Calculated properties

PET-OMat-S (machine-learned potential) gives MgIn₄Ga₄ (I4/mmm) (remark: doubtful: it relaxed to a cell whose proportions differ from the given one's by over 8%) a ΔEf of 0.01 eV/atom.
r²SCAN predicts that CuPtSb (F-43m) has a ΔEf of -0.24 eV/atom.
LDA predicts that FrAgS (Cmcm) (remark: doubtful: it includes the strain energy of another functional's geometry) has a ΔEf of -0.65 eV/atom.
HSE predicts that Li3PSe4 (I-42m) has a ΔEf of -0.87 eV/atom.
GGA-PBEsol predicts that Sr2Cu2In2Se5S (Cm) has a ΔEf of -0.90 eV/atom.
LDA gives RhMoO5 (Pmma) (remark: doubtful: it includes the strain energy of another functional's geometry) a ΔEf of -1.76 eV/atom.
Measurements on CoSe2 (phase not stated) find a formation enthalpy of -118.4 kJ/mol (298.15 K, direct synthesis calorimetry). r2SCAN+rVV10 predicts that cobalt diselenide (CoSe₂) (P-3m1) has a ΔEf of -0.32 eV/atom.
HSE gives Nb2SbO7F (Cmmm) a ΔEf of -2.43 eV/atom.
AM05 predicts that Cu₂HgSnSe₃S (Cm) (remark: doubtful: it includes the strain energy of another functional's geometry) has a ΔEf of -0.27 eV/atom.
r²SCAN gives Mg₃Y₃CuGe₂ (P-62m) a ΔEf of -0.66 eV/atom.
HSE gives Cu2CdGeSSe3 (Cm) a ΔEf of -0.49 eV/atom.
HSE predicts that kagome-staircase nickel orthovanadate (remark: doubtful: it includes the strain energy of another functional's geometry) has a ΔEf of -2.03 eV/atom.
r²SCAN predicts that Zn₃S₂Te (P3m1) has a ΔEf of -0.78 eV/atom.
rev-vdW-DF2 gives Li3NbO4 (Pmn21) (remark: doubtful: it includes the strain energy of another functional's geometry) a ΔEf of -2.61 eV/atom.
PET-OMat-S (machine-learned potential) gives Y₂Cr₃FeCo₂C₂ (Fmmm) (remark: not the ground state) a ΔEf of 0.07 eV/atom.
HSE predicts that Ta2WMn (Fm-3m) has a ΔEf of 0.30 eV/atom.